DFT results

## Sr4GaMoO8 (strontium gallium molybdenum oxide) (Cmmm)
r2SCAN+U results
quadrupole coupling size (Mo): 7.01 MHz
highest NQR line (Mo): 1.97 MHz

## Y-Sc-Al compound Y2ScAl (Imm2)
r2SCAN results
quadrupole coupling size (Al): 1.40 MHz
highest NQR line (Al): 0.383 MHz

## AgCd2GaSe4 (I-42m)
r2SCAN+rVV10 results
quadrupole coupling size (Ga): 0.775 MHz
highest NQR line (Ga): 0.388 MHz
field gradient Vzz (Se): 13.5 ×10²¹ V/m²
field gradient's asymmetry (Se): 0.59

## Ca-Pt-In compound Ca2Pt3In (R-3m)
r2SCAN results
quadrupole coupling size (In): 232 MHz
highest NQR line (In): 38.7 MHz